Computed values

Formula  Space group  System  Functional  Remark  Result  lab value
Ge₃Si₃N₈  Pm  P = 6 GPa  MS2  -  computed minimum direct energy gap 3.966 eV  -
OsSbSe  P21/c  +0.8% biaxial strain in the (001) plane  mBJ  -  computed energy gap 1.34 eV  -
NiPd₂Mn  Pmm2  -  GGA-PBE  -  density of states N(E) averaged over approximately E_F ± 0.2 eV 1.149 states/eV per atom; average band velocity magnitude at E_F 2.299 10⁵ m/s; spin polarisation of the electronic states near the Fermi level -6.95 %; maximum site-projected spin moment 3.563 μ_B  -
γ-CuBr  -  -  PBEsol+D3(BJ)  -  computed minimum direct energy gap 0.468 eV  band gap 3.05 eV (zinc blende, 298 K)
rock-salt ZrN  Fm-3m  -  GGA-PBEsol  -  density of states N(E) averaged over approximately E_F ± 0.4 eV 0.311 states/eV per atom; relative energy E_rel vs. the NiAs-type polymorph -371.3 meV per atom  -
ScCsPBr  R3m  -  GGA-PBE  -  E_f -1.24 eV per atom  -
B₂NP  R3̄m  -  DFT-LDA  -  E_f 0.76 eV per atom  -
MnNi₂Co₂  R3̄m  -  PET-OMat-S (machine-learned potential)  -  Hill-averaged shear modulus G_H 98.17 GPa; Hill Young's modulus E_H 236.0 GPa; elastic tensor component C11 300.8 GPa; elastic tensor component C12 75.13 GPa; elastic tensor component C13 32.66 GPa; elastic tensor component C33 307.9 GPa  -
InBN₂  P3m1  -  vdW-DF-C09  without LO-TO splitting  top zone-centre optical mode 1127 cm⁻¹  -
Mo₂W₂GeSi₇  P4mm  +2.4% biaxial (001) strain at constant perpendicular cell length  r2SCAN meta-GGA  -  nearest-neighbor distance averaged over all atoms 2.587 Å; minimum first-shell coordination distance d_min of Ge 2.623 Å; distance from germanium to the furthest atom in its first coordination sphere 2.732 Å  -
α-PbO  -  -  DFT-LDA  -  effective mass of electrons 0.25 m_0  -
Ti₂CSe₂  I4/mmm  P = 6 GPa  DFT-LDA  doubtful  density of states N(E) averaged over approximately E_F ± 0.2 eV 0.411 states/eV per atom  -
NiMnCl₄  Cmmm  sheared by +1.5% between the [001] and [010] axes  HSE06 hybrid DFT  -  magnetization M 0.50 Bohr magnetons per atom  -
TiP-type ZrAs  -  initially P63/mmc  PET-OMat-S (machine-learned potential)  -  E_f -1.15 eV per atom  -
rock-salt YN  Fm-3m  +1.6% uniaxial strain along [110]  PET-OMat-S+D3(BJ) (machine-learned potential)  -  energy relative to the unstrained structure 3.239 meV per atom; uniaxial tensile stress (negative in compression) 4.526 GPa  -
CrTiCN  Cm  at 3 GPa  GGA-PBEsol  -  density of states N(E) averaged over approximately E_F ± 0.4 eV 0.405 states/eV per atom; maximum site-projected spin moment 1.684 μ_B  -
In₂AgIrBa  I4mm  ε = +1% along [110], all other strain components zero  GGA-PBEsol  -  density of states N(E) averaged over approximately E_F ± 0.2 eV 0.584 states/eV per atom; energy relative to the unstrained structure 0.441 meV per atom; uniaxial tensile stress (negative in compression) 0.744 GPa  -
AuFeV2O7  C2  +1.5% biaxial strain in the (001) plane  GGA-PBE  -  mean atomic volume 13.6 Å³ per atom  -
B2 ZnCu  -  -  GGA-PBEsol  -  density of states N(E) averaged over approximately E_F ± 0.2 eV 0.245 states/eV per atom; average band velocity magnitude at E_F 13.52 10⁵ m/s  -
HfAg  P4/nmm  -  PET-OMAD-S (machine-learned potential)  -  mean atomic volume 18.8 Å³ per atom  -
Zr₃HfCN₃  R3m  +1.5% uniaxial strain parallel to [11̄00]  r2SCAN meta-GGA  -  mean transverse strain ε_trans -0.368 %  -
ilmenite-type NiMnO₃  -  (0001) biaxial strain, ε = +1.6%  GGA-PBEsol  -  magnetization M 0.20 Bohr magnetons per atom  unstrained NiMnO3 (R-3): saturation moment per atom 0.088 μB (298 K, room temperature, not ground state)
Ta5CB4  R-3m  at 3 GPa  GGA-PBE  -  density of states N(E) averaged over approximately E_F ± 0.2 eV 0.228 states/eV per atom  -
Al₃NiAg  P3m1  -  r2SCAN meta-GGA  -  mean atomic volume 15.4 Å³ per atom  -